LaCoSi [P4/nmm], (100) surface, 6.0 Å thick layer
functional: optB86b-vdW
remark: doubtful: it includes the strain energy of another functional's geometry
surface energy per unit area: 1.42 J m-2

VZn₃ [Pm3̄m], (111) surface, 8.7 Å thick layer
functional: PBEsol
surface energy per unit area: 1.96 J m-2

dhcp aluminum [P6₃/mmc], (0001) surface, 11.8 Å thick layer
functional: PBEsol
surface energy per unit area: 0.98 J m-2
experimental value: Al (Fm-3m): mean surface energy = 1.1 J/m² (300 K, approximate)

ordered Ta₀.₅Nb₀.₅W [C2/c], (001) surface, 4.6 Å thick layer
functional: PET-OMAD-S (machine-learned potential)
surface energy per unit area: 2.85 J m-2

FeCoNi [I4mm], (100) surface, 3.7 Å thick layer
functional: r2SCAN
remark: doubtful: it includes the strain energy of another functional's geometry
surface energy per unit area: 2.49 J m-2

TaSiC₂ [P6₃mc], (112̄0) surface, 8.0 Å thick layer
functional: PBE
surface energy per unit area: 1.79 J m-2

rock-salt PbSe [Fm-3m], (110) surface, 17.4 Å film
functional: PBE
remark: doubtful: it includes the strain energy of another functional's geometry
surface energy per unit area: 0.31 J m-2

ordered ZnSe₀.₅Te₀.₅ [P3m1], (112̄0) surface, 4.1 Å thick layer
functional: RPBE
surface energy per unit area: 0.16 J m-2

MgZnO2 [C2/m], (100) surface, 19.3 Å film
functional: MACE-MPA-0 (machine-learned potential)
surface energy per unit area: 0.70 J m-2

GaAl₂P₃ [P3m1], (112̄0) surface, 7.7 Å thick layer
functional: PET-OMat-S (machine-learned potential)
surface energy per unit area: 0.84 J m-2

scrutinyite-type tin dioxide, (100) surface, 7.2 Å thick layer
functional: rigid-ion Morse (force field)
surface energy per unit area: 2.63 J m-2

GaAs [P63/mmc], (11-20) surface, 7.5 Å film
functional: PET-OMat-S (machine-learned potential)
surface energy per unit area: 0.23 J m-2
experimental value: GaAs (zinc-blende, F-43m): surface energy = 0.86 J/m² ((110) face)

body-centered cubic lithium metal, (110) surface, 14.6 Å thick layer
functional: SevenNet-0 (machine-learned potential)
surface energy per unit area: 0.27 J m-2

copper germanium selenide [Cc], (010) surface, 17.6 Å thick layer
functional: PBEsol
surface energy per unit area: 0.43 J m-2

Cd₂ZnS₂Se [I4̄m2], (100) surface, 6.1 Å thick layer
functional: rev-vdW-DF2
remark: doubtful: it includes the strain energy of another functional's geometry
surface energy per unit area: 0.51 J m-2

rocksalt zirconium nitride [Fm3̄m], (001) surface, 4.6 Å thick layer
functional: PBEsol
surface energy per unit area: 1.64 J m-2

CoPdNi [P3m1], (112̄0) surface, 6.5 Å thick layer
functional: RPBE
remark: doubtful: it includes the strain energy of another functional's geometry
surface energy per unit area: 1.71 J m-2

IrRhPd₂ [C2/m], (010) surface, 8.1 Å thick layer
functional: PBEsol
surface energy per unit area: 2.46 J m-2

quartz (silica) [P3₂21], (0001) surface, 9.1 Å thick layer
functional: LDA
remark: doubtful: it includes the strain energy of another functional's geometry
surface energy per unit area: 2.55 J m-2
experimental value: SiO2 (quartz, P3121): mean surface energy = 0.78 J/m² (powder)

hcp lutetium, (112̄0) surface, 10.4 Å thick layer
functional: r2SCAN
surface energy per unit area: 1.23 J m-2

Zr₄AlPb [P6̄m2], (112̄0) surface, 7.5 Å thick layer
functional: SevenNet-0 (machine-learned potential)
surface energy per unit area: 1.11 J m-2

Ti₂HgSn [Pmmm], (110) surface, 4.8 Å thick layer
functional: PBE
remark: doubtful: it includes the strain energy of another functional's geometry
surface energy per unit area: 0.92 J m-2

6H-zinc sulphide [P6₃mc], (101̄0) surface, 4.4 Å thick layer
functional: r2SCAN+D3(BJ)-ATM
remark: doubtful: it includes the strain energy of another functional's geometry
surface energy per unit area: 0.99 J m-2

Ge₂N₂O [Cmc2₁], (010) surface, 8.7 Å thick layer
functional: PBEsol
surface energy per unit area: 1.61 J m-2